(110)-oriented tetragonal Fe8Ni surface in I4/mmm by DFT (r2SCAN) (remark: on the Fe side of (110), with the saddle 0.04 eV below the gas) → H2O dissociation barrier starting from the gas-phase molecule at the r2SCAN level 0.00 eV
Fe2Co5Be in Pbam, (201) surface by DFT (r2SCAN) → surface energy per unit area 2.48 J/m²
hexagonal BaCu in P6_3/mmc by vdW-DF3-opt2 → magnetic moment per atom 0.00 Bohr magnetons per atom
orthorhombic F5GaMg in C222_1 by hybrid DFT (HSE06) → calculated band gap 8.34 eV
(001)-oriented tetragonal AsHfV surface in I4/mmm by DFT (r2SCAN) → work function φ 2.81 eV
(110)-oriented Heusler Co2GaMn surface in Fm-3m, sites: 1 by RPA, on RPBE's structures → fluorine adsorption energy in the random phase approximation -1.08 eV
tetragonal BeP2Sn in I-42d by QSGW with the vertex → quasiparticle band gap from QSGW including vertex corrections 1.89 eV, smallest direct gap in vertex-corrected quasiparticle self-consistent GW 1.98 eV
rhombohedral Br3GdI3Li3 in R3 by r²SCAN+rVV10 → modulus of rigidity 12 GPa, E 30 GPa
Pd2Se in Pnma, (301) surface by r²SCAN+rVV10 → work function φ 5.13 eV
Li2BaS2 in I4/mmm by hybrid DFT (HSE06) → calculated band gap 2.93 eV
orthorhombic BaSe4Sm2 in Pnma by r²SCAN+rVV10 → B_0 50 GPa
cubic As7Ga8N in F-43m by DFT (r2SCAN) → atomic volume 21.1 Å^3/atom
HgGaSbTe in R3m by r²SCAN with spin-orbit coupling → signed inversion gap at the r2SCAN level (positive if normal, negative if inverted) -0.43 eV
orthorhombic O5U2 in Pbam by DFT (r2SCAN) → B_0 166 GPa
antiperovskite InMn3N in Pm-3m by DFT (r2SCAN) → magnetic moment per atom 0.70 Bohr magnetons per atom; vs expt.: saturation moment per atom = 0.618 μB (perovskite, ferromagnetic, per Mn atom)
monoclinic Cs2Ge2S5 in C2/c by r²SCAN+rVV10 → modulus of rigidity 7 GPa, E 17 GPa
(001)-oriented monoclinic GeC6As2H18Cl4 surface in P2_1/c by r²SCAN+rVV10 → surface energy per unit area 0.12 J/m²
Ba2Fe6O11 in Pnnm by DFT (r2SCAN) → B_0 100 GPa
SrMg9Ag3 in C2/m, (110) surface by DFT (r2SCAN) → surface energy per unit area 0.78 J/m²
BaSr4O5 in C2/m by r²SCAN+rVV10 → modulus of rigidity 54 GPa, E 136 GPa
(111)-oriented cubic CuIn5S4Se4 surface in F-43m by DFT (r2SCAN) → surface energy per unit area 0.47 J/m²
(001)-oriented triclinic BiNbO6Ti surface in P1 by HSE06, as a correction to r²SCAN+rVV10 (remark: a learned potential puts a cut that couldn't be used 0.21 J/m² lower) → IP (HSE06) 6.73 eV, E_vac − E_C (HSE06) 3.03 eV
Sb2TeS2 in Pnma by r²SCAN+rVV10 → B_0 30 GPa
(101)-oriented monoclinic Li5Ni7O12 surface in C2 by DFT (r2SCAN) → r²SCAN adsorption energy E_ads of molecularly adsorbed H2 -0.11 eV
monoclinic Cu3Ga2O18Se6 in P2_1/c by DFT (r2SCAN) → calculated density 4.77 g/cc, signed distance to the hull of all other phases (positive above) -4 meV/atom, cohesion energy 3.90 eV atom⁻¹
tetragonal As3Cd4Cs in P4/mmm by r²SCAN+rVV10 → energy cost of the most favourable interchange of two atoms of different species 2.00 eV
monoclinic In2Mg3Sc3 in Pm by r²SCAN+rVV10 → calculated band gap 0.00 eV
orthorhombic Lu2O4Sr in Pnma by DFT (r2SCAN) → calculated band gap 4.09 eV
(001)-oriented orthorhombic AlBa2Si surface in Amm2 by DFT (r2SCAN) (remark: on the second side of (001), N next to Ba, H to Ba and Si) → activation barrier E_a for NH3(ads) dissociation calculated with the r2SCAN functional 0.69 eV, NH3 dissociation barrier starting from the gas-phase molecule at the r2SCAN level 0.15 eV, E_TS for NH3 dissociation in r2SCAN 0.146 eV
rhombohedral BaMg17Y in R3m by DFT (r2SCAN) → formation energy per atom -0.04 eV atom⁻¹
triclinic As12Ge8P4TaZn7 in P1 by DFT (r2SCAN) (remark: the magnetic order is undecided) → magnetic moment per atom 0.03 Bohr magnetons per atom
arsenopyrite-type AsFeTe, neutral point defect V_{Te} by r²SCAN+rVV10 → vacancy-induced change in total magnetic moment 0.00 μ_B